First-principles data

At the rev-vdW-DF2 level, the reaction CHCHCCH2O* + O* → CHCHCCHO* + OH* on Ru(10-15) shows a d(C–H) at the transition state for the bond being cleaved of 1.55 angstrom, a dTS(H-O), forming bond of 1.24 angstrom, a transition-state imaginary-mode wavenumber with immobile slab atoms, sign dropped of 1753 cm⁻¹, a Bader charge on the adsorbate in the transition state (net) of -1.79 e and a ZPE correction to the forward barrier of -0.19 eV.